With r2SCAN+rVV10, we obtain for Bi4AgTe7 (P-3m1, no. 164) a free path beyond which half of the heat is carried at 300 K by the Boltzmann equation in r2SCAN of 11.4 nm and a share of the heat-carrying phonons' scattering that is by four-phonon collisions at 300 K by the Boltzmann equation in r2SCAN of 10.5 %.